At the PBE+D3(BJ) level, orthorhombic VW2NbS8 [Pmm2] (+0.75% (010) biaxial strain) shows a net magnetic moment of 0.0 μB/atom. According to r2SCAN, tetragonal Ge3Sn [P-4m2] has a formation energy of 0.0 eV/atom. According to PBEsol, trigonal AuCuCoSn [P3m1] (remark: without LO-TO splitting) has a highest zone-center phonon frequency of 266 cm-1. At the r2SCAN level, half-Heusler ErNiSb (-1.5% (001) biaxial strain) shows a mean Fermi velocity of 0.179 10⁵ m/s, a spin polarisation near the Fermi level of -99.07 % and a largest spin moment on one atom of 2.890 μB.